First-principles data

interstitial carbon at the Σ = 9 (221)[1-10] symmetrical tilt grain boundary in NiAl with the CsCl structure, one solute atom per 0.74 nm²; GGA-PBEsol (remark: not checked against measurements); segregation energy at the most stable site, relative to an interstitial site in bulk NiAl (negative = favourable) -1.06 eV